Simulation summary

HSE06 gives Ru2Pt (space group P-62m) (on the lattice of Ru2Ni) a density of states within about 0.2 eV of the Fermi level of 0.815 states/eV per atom.
r²SCAN+D3(BJ) predicts that Al2HfN (space group Immm) has a density of states within about 0.2 eV of the Fermi level of 0.223 states/eV per atom and a mean Fermi velocity of 6.621 10⁵ m/s.
PBEsol gives CaScAu2Ga2 (space group P-3m1) (at 2 GPa) a density of states within about 0.2 eV of the Fermi level of 0.394 states/eV per atom.
HSE06 gives ordered W0.5Mo0.5 (space group Fd-3m) (remark: doubtful) a density of states within about 0.2 eV of the Fermi level of 0.427 states/eV per atom and a mean Fermi velocity of 5.047 10⁵ m/s.
HSE06 predicts that Zr2AuB2 (space group Cmmm) has a density of states within about 0.2 eV of the Fermi level of 0.427 states/eV per atom.
HSE06 predicts that TaNb2Rh3 (space group P4/mmm) has a density of states within about 0.2 eV of the Fermi level of 0.678 states/eV per atom.
BLYP predicts that CuAlSn2O6 (space group R3) (at 16 GPa) has a density of states within about 0.2 eV of the Fermi level of 0.729 states/eV per atom.
TM gives MgYAuGa (space group F-43m) (-1% uniaxial strain along [110]) (remark: doubtful) a density of states within about 0.2 eV of the Fermi level of 0.332 states/eV per atom and a mean Fermi velocity of 8.217 10⁵ m/s.
mBEEF predicts that Ca2IrB (space group R3m) has a density of states within about 0.2 eV of the Fermi level of 0.536 states/eV per atom.
HSE03 predicts that CdSc2O (space group R3m) (on the lattice of MgSc2O) has a density of states within about 0.2 eV of the Fermi level of 0.533 states/eV per atom and a mean Fermi velocity of 3.560 10⁵ m/s.
vdW-DF-cx predicts that In2Ga3AsBi4 (space group R3m) has a density of states within about 0.2 eV of the Fermi level of 0.171 states/eV per atom.
PBEsol predicts that Pb5Sb2OTe (space group P4/mmm) has a density of states within about 0.2 eV of the Fermi level of 0.178 states/eV per atom, a shear modulus (Hill average) of 20.51 GPa, a Young's modulus (Hill average) of 54.26 GPa, an elastic constant C11 of 93.35 GPa, an elastic constant C12 of 32.59 GPa and an elastic constant C13 of 23.61 GPa.